First-principles data

Task: estimate the RPBE ΔSCF on r2SCAN+rVV10 geometries result for a surface W atom (bonded to H and 10 W, and to S of the adsorbate; 0.1 Å above the adsorbate-free surface's top heavy atom) beside the adsorbed product of the step EtSH → SEt* + H* (EtSH dissociates at a bond to H) on bare W(110) (coverage 0.88 per nm²) (remark: its lab check passed, but had no case like this; the product may have lower forms).
Answer: W 4f7/2 core-level binding energy relative to E$_{F}$ (calibrated against one experimental peak) 31.30 eV and W 4f7/2 core-level shift with respect to the substrate line -0.09 eV